Calculated properties

Formula  Symmetry  Case  Functional  Remark  Result
Mg4La2PtPd  Amm2  (010) surface, 6.4 Å film  r2SCAN  -  workfunction 3.2 eV
SrAg₂Te₂  I4/mmm, No. 139  Se substitutional on Te, 1 out of 18  PET-OMAD-S (machine-learned potential)  -  ΔE_sub -0.3 eV
Co₂Ni₇  P-31m, No. 162  (11-20) surface plane, 6.4 Å thick film  HSE12  doubtful: it includes the strain energy of another functional's geometry  surface energy γ 1.7 J m⁻²
Nb₄Ru₅Ir  P-1, No. 2  (100) surface plane, 8.9 Å thick film  r2SCAN  -  workfunction 4.2 eV
Nb₅Te₄  I4/m, No. 87  Cd substitutional on Nb (12-fold site), 1 out of 15  HSE06  -  ΔE_sub 2.5 eV
Al₆P₄AsSb  Pm, No. 6  -  HSE06  -  computed largest spacing between adjacent energy levels near the Fermi level 1.242 eV; computed ε(lowest unoccupied) − ε(highest occupied) 1.242 eV
LaNbSi₃  P6₃/mmc, No. 194  (11-20) surface plane, 12.4 Å thick film  SG4  -  workfunction 4.2 eV
Li₂TlCl₃  -  (010) film, approximately 8 Å thick, indexed in the ordered unit cell, with Rb on the outermost Tl sites  HISS+SOC  -  computed smallest direct gap 5.511 eV
TaIr4Al5  P4/mmm  Nb substituting for Ta, 1 in 4  HSE06  -  DOS within ~0.4 eV of EF 0.178 states/eV per atom
SrPo  Fm-3m  -  r2SCAN  -  VRH shear modulus G 19.76 GPa; VRH-averaged elastic modulus E 48.91 GPa; elastic constant C11 73.34 GPa; elastic constant C12 9.96 GPa; elastic constant C44 14.26 GPa; ν_VRH 0.238
ZrPt₂S₆  C2/m, No. 12  sheet, 1 ML  HSE06+D3  -  computed electronic band gap 2.2 eV
SnGe₂Si₄  P1, No. 1  Sb substitutional on Sn (next to 1 Ge, 1 Si and 2 Sn), 1 out of 4  HSE06  -  DOS within ~0.4 eV of EF 0.178 states/eV per atom